Within Boltzmann equation in the hybrid HSE06, Mg₆ZrO₈ in Fm3̄m, no. 225 is found to have an off-diagonal share of the lattice thermal conductivity at 600 K in an HSE06 BTE calculation of 21.57 %, a ratio of κ_L along the most conductive direction to that along the least conductive at 600 K (Boltzmann transport, HSE06) of 1.00, a lowest directional lattice thermal conductivity at 600 K from the Boltzmann transport equation with HSE06 of 3.97 W m⁻¹ K⁻¹, a mode-averaged relative phonon linewidth ⟨Γ/ω⟩ (HSE06 + BTE, 600 K) of 6.87 % and a directionally averaged HSE06 κ_L at 600 K of 3.97 W m⁻¹ K⁻¹.
Within Boltzmann equation in the hybrid HSE06, fersmite (CaNb₂O₆) is found to have an off-diagonal share of the lattice thermal conductivity at 600 K in an HSE06 BTE calculation of 35.78 %, a ratio of κ_L along the most conductive direction to that along the least conductive at 600 K (Boltzmann transport, HSE06) of 1.82, a lowest directional lattice thermal conductivity at 600 K from the Boltzmann transport equation with HSE06 of 1.77 W m⁻¹ K⁻¹, a mode-averaged relative phonon linewidth ⟨Γ/ω⟩ (HSE06 + BTE, 600 K) of 4.80 % and a directionally averaged HSE06 κ_L at 600 K of 2.29 W m⁻¹ K⁻¹.